Calculated properties

Compound	Space group	System	Functional	Remark	Smallest-magnitude principal value of the ⁸⁹Y hyperfine tensor [MHz]	Yttrium-89 principal hyperfine coupling of intermediate magnitude [MHz]	Yttrium-89 principal hyperfine coupling of greatest magnitude [MHz]
cubic Y2O3	#206	defect pair of a N substitutional on O and a Ca substitutional on Y, charge +2, spin 1, on the Y site with 6 O at a mean 2.28 Å, about C1 symmetry, nucleus: Y with 5 O at 2.16 to 2.31 Å and 1 N at 2.70 Å, 2.7 Å from the atom with the most spin	hybrid DFT (HSE06)	the isotropic part lacks core polarization	-1.62	-1.65	-4.74